DFT results

We ran rev-vdW-DF2 on the band of the wag of CH2 bonded to C and S (mixed with the rock of CH3 bonded to C; one mode per cell) at the reacting site after the step EtSH → SEt* + H* (EtSH dissociates at a bond to H) on bare Mo(110) (1.1 nm² cell) (remark: such values missed their lab check in r2SCAN+rVV10; the product may have lower forms) and found that its harmonic vibrational frequency is 1198 cm^-1. When the aqueous-phase reaction of F⁻ with Si(GeH3)2(SiH3)-H (SiGe cluster model) that breaks the Si-H bond (3 further explicit waters, etchant at 1 mol/L, associative path) is calculated with LC-ωPBE-D3(BJ)/SMD//B3LYP-D4 (remark: this method missed its lab check; the change with temperature is unreliable), the base-10 logarithm of the per-bond Eyring rate in s⁻¹ at 80 °C and an etchant concentration of 1 mol L⁻¹ is -8.8.